In5GaI6 in C2/m by r²SCAN+rVV10 => Ga–I nearest-neighbor distance 3.28 angstrom, In–I nearest-neighbor distance 3.39 angstrom
Ta4Ni5Sn5 in I-4 by r2SCAN meta-GGA => Ta–Ni nearest-neighbor distance 2.47 angstrom, Ni–Sn nearest-neighbor distance 2.53 angstrom
RbScInTe3 in P2_1/m by r²SCAN+rVV10 => In–Te nearest-neighbor distance 2.83 angstrom, Sc–Te nearest-neighbor distance 2.90 angstrom, Rb–Te nearest-neighbor distance 3.59 angstrom
Na2HgOBr2 in Cmcm by r²SCAN+rVV10 => Hg–O nearest-neighbor distance 2.02 angstrom, Na–O nearest-neighbor distance 2.29 angstrom, Na–Br nearest-neighbor distance 2.84 angstrom
Ba4CaZn5 in P4/mmm by r2SCAN meta-GGA => shortest Zn–Zn bond length 2.84 angstrom, Ca–Zn nearest-neighbor distance 3.17 angstrom, Ba–Zn nearest-neighbor distance 3.51 angstrom
In5I6 in C2/m by r²SCAN+rVV10 => In–I nearest-neighbor distance 3.28 angstrom
TaV2 in P63/mmc by r2SCAN meta-GGA => shortest V–V bond length 2.49 angstrom, Ta–V nearest-neighbor distance 2.89 angstrom
Na2BaCuF8 in P-1 by r2SCAN meta-GGA => Cu–F nearest-neighbor distance 1.87 angstrom, shortest F–F bond length 1.97 angstrom, Na–F nearest-neighbor distance 2.26 angstrom, Ba–F nearest-neighbor distance 2.73 angstrom
(NH4)2NbOF5 in C2/c by r²SCAN+rVV10 => N–H nearest-neighbor distance 1.02 angstrom, H–F nearest-neighbor distance 1.73 angstrom, Nb–O nearest-neighbor distance 1.75 angstrom, Nb–F nearest-neighbor distance 1.93 angstrom
Al2O3 in C2/c by r2SCAN meta-GGA => Al–O nearest-neighbor distance 1.75 angstrom
Y8PtCu2 in C2/m by r2SCAN meta-GGA => Y–Cu nearest-neighbor distance 2.73 angstrom, Y–Pt nearest-neighbor distance 2.94 angstrom
Y3Bi2As in I4/mmm by r²SCAN+rVV10 => Y–As nearest-neighbor distance 2.88 angstrom, Y–Bi nearest-neighbor distance 3.08 angstrom
Pt2GaSn in P-6m2 by r2SCAN meta-GGA => Pt–Ga nearest-neighbor distance 2.65 angstrom, shortest Pt–Pt bond length 2.65 angstrom, Pt–Sn nearest-neighbor distance 2.69 angstrom
Y2ScAu3 in P4/mmm by r2SCAN meta-GGA => Sc–Au nearest-neighbor distance 2.94 angstrom, Y–Au nearest-neighbor distance 3.09 angstrom
Sc2GeTe in R-3m by r2SCAN meta-GGA => Sc–Ge nearest-neighbor distance 2.73 angstrom, Sc–Te nearest-neighbor distance 3.00 angstrom
NdTmS3 in P2_1/m by r2SCAN meta-GGA => Tm–S nearest-neighbor distance 2.60 angstrom, Nd–S nearest-neighbor distance 2.82 angstrom
Np2NCl3 in C2/m by r²SCAN+U => Np–N nearest-neighbor distance 2.30 angstrom, Np–Cl nearest-neighbor distance 2.84 angstrom
KPdH2Cl8 in P-1 by r²SCAN+rVV10 => H–Cl nearest-neighbor distance 1.32 angstrom, Pd–Cl nearest-neighbor distance 2.32 angstrom, K–Cl nearest-neighbor distance 3.14 angstrom
CaY4Sb5 in Immm by r²SCAN+rVV10 => Y–Sb nearest-neighbor distance 3.06 angstrom, Ca–Sb nearest-neighbor distance 3.10 angstrom
Na3LiHf2Te6 in C2/m by r²SCAN+rVV10 => Hf–Te nearest-neighbor distance 2.89 angstrom, Li–Te nearest-neighbor distance 3.00 angstrom, Na–Te nearest-neighbor distance 3.11 angstrom
TiCo5 in Cmmm by r2SCAN meta-GGA => shortest Co–Co bond length 2.41 angstrom, Ti–Co nearest-neighbor distance 2.50 angstrom
Er3Ni13B2 in P6/mmm by r2SCAN meta-GGA => Ni–B nearest-neighbor distance 2.02 angstrom, shortest Ni–Ni bond length 2.40 angstrom, Er–B nearest-neighbor distance 2.81 angstrom, Er–Ni nearest-neighbor distance 2.81 angstrom
NaLi2IrCl6 in R3 by r2SCAN meta-GGA => Ir–Cl nearest-neighbor distance 2.35 angstrom, Li–Cl nearest-neighbor distance 2.48 angstrom, Na–Cl nearest-neighbor distance 2.69 angstrom
C16H16Cl2N4 in P-1 by r²SCAN+rVV10 => H–N nearest-neighbor distance 1.02 angstrom, C–H nearest-neighbor distance 1.08 angstrom, C–N nearest-neighbor distance 1.32 angstrom, shortest C–C bond length 1.36 angstrom, C–Cl nearest-neighbor distance 1.73 angstrom
Fr4USe4 in I-42m by r²SCAN+rVV10 => U–Se nearest-neighbor distance 2.69 angstrom, Fr–Se nearest-neighbor distance 3.67 angstrom
SrPaMo2O8 in I-4 by r²SCAN+U => Mo–O nearest-neighbor distance 1.85 angstrom, Pa–O nearest-neighbor distance 2.23 angstrom, Sr–O nearest-neighbor distance 2.44 angstrom
C6H16CoN10O8 in P-1 by r²SCAN+rVV10 => Co–O nearest-neighbor distance 2.07 angstrom
YGa4 in Imma by r2SCAN meta-GGA => shortest Ga–Ga bond length 2.61 angstrom, Y–Ga nearest-neighbor distance 2.98 angstrom
Na3HoEr2Te6 in C2/m by r²SCAN+rVV10 => Er–Te nearest-neighbor distance 3.05 angstrom, Ho–Te nearest-neighbor distance 3.06 angstrom, Na–Te nearest-neighbor distance 3.20 angstrom
CsK2TaTe4 in I-42m by r²SCAN+rVV10 => Ta–Te nearest-neighbor distance 2.62 angstrom, K–Te nearest-neighbor distance 3.46 angstrom, Cs–Te nearest-neighbor distance 3.73 angstrom
KTlFeBr5 in C2/c by r²SCAN+U+rVV10 => Fe–Br nearest-neighbor distance 2.33 angstrom, Tl–Br nearest-neighbor distance 2.98 angstrom, K–Br nearest-neighbor distance 3.20 angstrom
La2Rh3Al5 in Ibam by r2SCAN meta-GGA => Rh–Al nearest-neighbor distance 2.49 angstrom, La–Al nearest-neighbor distance 3.15 angstrom